* bare C54-TiSi2(001), surface Ti atom (bonded to 2 H and 8 Si, and to Si of the adsorbate; 0.1 Å above the adsorbate-free surface's top heavy atom) beside reacted trisilylamine (split into H8NSi3 (on Si and Ti) and H (on Si and Ti)), coverage 0.64 per nm²: PBEsol ΔSCF on r²SCAN+rVV10 geometries (remark: its lab check passed, but had no case like this; the thin slab distorts; the surface is metastable, as it has a lower form; other products may be lower) Ti 2p3/2 core-level shift with respect to the substrate line 0.60 eV
* amorphous silicon oxycarbide with 9% C and no H (modelled as Si42C10O64), one Ne atom, at one cell's bottleneck, in a ring of 7 Si and 7 O atoms, centred 2.28 Å from the nearest atom of the undisturbed glass, closest contact Ne to O 2.43 Å: transition-state theory on r²SCAN+rVV10 (remark: not checked against measurements; the glass is a bond-switching model; uncertain by an order of magnitude or more; a real film may be far more permeable) common logarithm of that cell's permeation coefficient in mol/(m s Pa) for a dilute gas at 25 °C -17.2, common logarithm of that cell's permeation coefficient in mol/(m s Pa) for a dilute gas at 200 °C -15.9, common logarithm of that cell's permeation coefficient in mol/(m s Pa) for a dilute gas at 400 °C -15.2, common logarithm of that cell's permeation coefficient in mol/(m s Pa) for a dilute gas at 900 °C -14.5
* β-Si3N4(0001) with 6.0 OH and 6.0 NH per nm², carrying the product of O-H* + MoOF4 → O-MoOF3* + HF, reaction MoOF3* + H2 → MoHOF2* + HF, 1.50 nm² periodic slab model: r²SCAN+rVV10 (remark: the precursor's own reaction is doubtful; the slab has a lower form) Bader partial charge on the reacting Mo atom in the transition-state structure 2.82 e, Bader partial charge on the reacting F atom in the transition-state structure -0.73 e
* Si–Si bond breaking by F⁻ attack on SiF$_{3}$-SiH$_{3}$ in water (cluster model for Si), explicit solvation by 3 further H2O, 1 mol dm⁻³ etchant, by an associative mechanism: PBE0-D3(BJ)/SMD//B3LYP-D4 (remark: this method missed its lab check) free energy of the pre-reaction complex with respect to the isolated reactants at 25 °C 46.8 kJ/mol, relative Gibbs energy of intermediate 1 (adduct, 25 °C, separated reactants = 0) -17.7 kJ/mol, G$_{rel}$(TS2) at 25 °C (Si–O bond making, isolated reactants = 0) 5.0 kJ/mol, G$_{rel}$ of intermediate 2 (adduct, 25 °C, reference: reactants at infinite separation) -0.3 kJ/mol, Gibbs energy of the third transition state relative to the separated reactants (Si-Si breaks and 2 H transfers, 25 °C) 59.4 kJ/mol, Gibbs energy ΔG of the post-reactive complex relative to the reactants at infinite separation (25 °C) -116.6 kJ/mol
* perovskite CaTiO$_{3}$ with 2 Ti replaced by Zr in a supercell of 8 formula units, one quasi-random atomic arrangement, lattice vectors frozen at their stress-free values, symmetry P21, pseudo-cubic axes a, b, c from shortest to longest, one domain at 0 K: r²SCAN+rVV10 with PBEsol's Born charges and ε∞ (remark: this method missed its lab check; a very soft mode makes the permittivity uncertain along one axis; functionals give different space groups; r2SCAN+rVV10 overestimates undoped CaTiO3's permittivity) average total (electronic + ionic) dielectric constant 230, a-axis static dielectric constant 500, static relative permittivity along the b axis 105, static dielectric constant along c 82.3
* gas-phase ligand exchange NbH3Cp2 + Al(CH3)3 → NbH2(CH3)Cp2 + AlH(CH3)2: ωB97X-D3(BJ) r_Al–H (new bond in product 2) 1.59 Å, Mayer bond index for the Al-H bond formed in the second product 0.94, charge on the aluminum centre in the second product by Hirshfeld partitioning 0.55 e
* orthorhombic gallium (Cmcm), r2SCAN-relaxed structure, a < c < b: r²SCAN + spin-orbit coupling + Boltzmann transport with a constant mean free path (remark: the same calculation in r2SCAN missed its lab check; the lattice has imaginary phonons at 295 K in one or more functionals; the mean Hall coefficient's sign depends on the scattering that is assumed) ordinary low-field Hall coefficient R$_{H}$ for B ∥ a at 295 K (negative for electrons) 0.046 ×10⁻¹⁰ m³/C, ordinary Hall coefficient R$_{0}$ at 295 K in a weak field parallel to b (negative for electron-like carriers) 0.192 ×10⁻¹⁰ m³/C, low-field ordinary Hall coeff. (295 K, B ∥ c, n-type negative) -0.341 ×10⁻¹⁰ m³/C, directional mean of the ordinary Hall coefficient for ω$_{cτ}$ ≪ 1 at 295 K (R$_{H}$ < 0 for electrons) -0.034 ×10⁻¹⁰ m³/C
* CH$_{2}$C(CH)OH* on Cu(111): optB88-vdW//rev-vdW-DF2 (remark: the same calculation in rev-vdW-DF2 missed its lab check) ΔE$_{form}$ with CH$_{4}$, H$_{2}$O and H$_{2}$ gases as the energy reference 4.28 eV
* clean a-InGaZnO$_{4}$ slab, surface Zn atom (bonded to 4 O; 1.7 Å below the adsorbate-free surface's top heavy atom) beside reacted ZnEt2 (split into C2H5Zn (on O) and C2H5 (on In)), adsorbate coverage of 0.86 per nm²: r²SCAN ΔSCF on r²SCAN+rVV10 geometries (remark: its lab check passed, but had no case like this; one small patch, and a learned potential made the glass; other products may be lower) Zn 2p3/2 core-level shift with respect to the substrate line 0.36 eV, Zn 2p3/2 initial-state shift vs. the substrate line 0.29 eV, final-state contribution to the Zn 2p3/2 core-level shift relative to the substrate peak 0.07 eV
* H-terminated Si(110) (one H per surface Si atom), band of the rock of CH3 bonded to Si (mixed with the antisymmetric Si-C stretch of CH3 bonded to Si; the 3rd highest in wavenumber of 3 such; 2 modes per cell) at the reacting site after the step Si-H* + SiMe3(NMe2) → Si-SiMe3* + HNMe2, slab model with a cell area of 1.3 nm²: DFT (PBEsol) (remark: the product may have lower forms) intensity-weighted centroid of the harmonic frequencies 665 1/cm
* clean Ru(0001), reaction Ru(tmm)(CO)3 → Ru(tmm)(CO)2* + CO* (Ru(tmm)(CO)3 = tricarbonyl(trimethylenemethane)ruthenium) at a full inhibitor layer of ethanethiol (bound by EtSH → C2H5S* + ½ H2; 6.3 per nm²), less one molecule per cell,, 1.57 nm² surface unit cell, gas-phase pressure of 10 Pa: transition-state theory on rev-vdW-DF2//r²SCAN+rVV10 (remark: not checked against measurements; a spectator ligand has slipped on or left its metal; from a constrained structure, not a true saddle; the inhibitors move aside, over an unknown barrier; the top may be a constrained point on the way into the layer; with estimated vibrations) log10(k_−1/s⁻¹) for the reverse step at 250 °C 0.3
* zinc-blende GaAs (F-43m), As on Ga's site next to interstitial H, in its lowest form at each charge: HSE06 hybrid DFT relaxation volume in charge state -1 with the Fermi level at the valence band maximum 14.1 Å³, trace of the relaxation volume tensor for q = -1, E$_{F}$ at the CBM -4.8 Å³, linear strain dependence of the formation energy under in-plane biaxial tension on (001), defect charge -1, Fermi level pinned at the valence band edge -73 meV/%, dE_f/dε for uniaxial stress ∥ [110] (ε > 0 in tension, q = -1, E$_{F}$ = E$_{VBM}$, min. over orientations) -40 meV/%, max ∂E$_{form}$/∂ε for [110] uniaxial stress, tension positive, maximum taken over orientations, charge state q = -1, ε$_{F}$ = VBM -32 meV/%